Calculated properties

Q: What does rSCAN give for YCoZn4 (F-43m, No. 216) (at 5 GPa)?
A: The conduction-band effective mass is 0.74 m₀.